Computed values

Compound	Symmetry	System	Method	Result
Ba2Y2AsP	Imma, orthorhombic	same cell size and shape as Ba2Sc2AsP	r2SCAN+rVV10	density of states within about 0.4 eV of the Fermi level 0.805 states/eV per atom
Ta2V2WRu	P4mm, tetragonal	-	PBEsol	density of states within about 0.4 eV of the Fermi level 0.673 states/eV per atom; highest zone-centre vibration of the computed cell 307.4 cm⁻¹; energy of mixing from Ta4WRu and V4WRu in the P4/mmm structure 27.53 meV/atom